Q: What does r²SCAN+rVV10 give for the etch step *In + *PH + HF(g) + HF(g) → *In-F + *PH-H + HF(g) (HF splitting its H-F bond over In and PH, with a second HF as the proton's relay) on InP(100)-(2×2), ending in P dimers with one H each (1.39 nm² surface cell)?
A: The new indium–fluorine bond length in the product is 2.16 Å and the new phosphorus–hydrogen bond length in the product is 1.42 Å.